formula; symmetry; theory; result
ZnPtBa; P6₃/mmc; r2SCAN; "interband imaginary permittivity ε″ at 3 eV 11; interband imaginary permittivity ε″ at 5 eV 3.1"
In₄Ag₂Ba₃; C2/m; r2SCAN; "interband imaginary permittivity ε″ at 3 eV 11; interband imaginary permittivity ε″ at 5 eV 3.8"
SnY₂Sb; Cmcm; r2SCAN+rVV10; "interband imaginary permittivity ε″ at 3 eV 14; interband imaginary permittivity ε″ at 5 eV 8.8"
BaSc4S6; Cmcm; r2SCAN; "interband imaginary permittivity ε″ at 3 eV 4.2; interband imaginary permittivity ε″ at 5 eV 6.3"
Rh₅Ru₄; I4/mmm; r2SCAN; "interband imaginary permittivity ε″ at 3 eV 20; interband imaginary permittivity ε″ at 5 eV 4.1"
Ga₄Mg₃Ca; P4/mmm; r2SCAN; "interband imaginary permittivity ε″ at 3 eV 12; interband imaginary permittivity ε″ at 5 eV 3.8"
In₃ZnBa; I-4m2; r2SCAN; "interband imaginary permittivity ε″ at 0.5 eV 45; interband imaginary permittivity ε″ at 0.75 eV 18; interband imaginary permittivity ε″ at 1 eV 16; interband imaginary permittivity ε″ at 1.25 eV 18; interband imaginary permittivity ε″ at 1.5 eV 23; interband imaginary permittivity ε″ at 2 eV 23"
La₂Ge₃; Immm; r2SCAN; "interband imaginary permittivity ε″ at 0.5 eV 45; interband imaginary permittivity ε″ at 0.75 eV 36; interband imaginary permittivity ε″ at 1 eV 28; interband imaginary permittivity ε″ at 1.25 eV 31; interband imaginary permittivity ε″ at 1.5 eV 30; interband imaginary permittivity ε″ at 2 eV 21"